| formula | theory | remark | Δ(surface stress) [N/m] |
|---|---|---|---|
| C-polar 3C-SiC(111) surface with a mixed 2:1 H/Cl termination | VASP (PBE) | counted from the hydrogen-terminated face | -0.0868 |